First-principles data

PBEsol predicts that ScNi2TaO6 (space group R3) has a cell parameter a of 5.076 angstrom, a unit-cell edge length c of 14.18 angstrom, a density ρ of 6.915 g cm⁻³ and an avg. NN distance r$_{NN}$ of 1.984 angstrom. PBEsol predicts that Co$_{5}$Si (space group Cmmm) (without spin polarization) has a cell parameter a of 3.430 angstrom, a lattice constant b of 10.25 angstrom, a unit-cell edge length c of 3.417 angstrom, a density ρ of 8.923 g cm⁻³ and an avg. NN distance r$_{NN}$ of 2.404 angstrom. PBEsol predicts that CrGeAl$_{2}$ (space group I4/mmm) has a cell parameter a of 3.750 angstrom, a unit-cell edge length c of 8.120 angstrom, a density ρ of 5.194 g cm⁻³, an avg. NN distance r$_{NN}$ of 2.652 angstrom, a minimum first-shell coordination distance d$_{min}$ of Al of 2.652 angstrom and a longest Al bond length in the first coordination shell of 2.763 angstrom. r2SCAN predicts that Ti$_{3}$Pt$_{3}$Ge$_{2}$Si (space group Imm2) has a cell parameter a of 4.186 angstrom, a lattice constant b of 12.57 angstrom, a unit-cell edge length c of 5.924 angstrom, a density ρ of 9.614 g cm⁻³ and an avg. NN distance r$_{NN}$ of 2.539 angstrom.